DFT results

crystal; symmetry; method; wire-grid extinction ratio (ER) at λ = 248 nm [dB]; wire-grid transmittance T at λ = 248 nm [%]
Co6Fe; #12; Meep, on r²SCAN; 18.0; 47
Bi4InTe7; P-3m1; Meep, on r²SCAN+rVV10; 10.6; 38
InAu; #194; Meep, on r²SCAN; 11.8; 36
InPd4Ge; #26; Meep, on r²SCAN; 24.1; 44
Hf3CaN4; #194; Meep, on r²SCAN; 20.1; 53
PdHf4C3; #166; Meep, on r²SCAN; 31.8; 44
Ca3RuO6; R-3; Meep, on r²SCAN; 1.0; 96
Ag2RuSc8; #12; Meep, on r²SCAN; 17.3; 41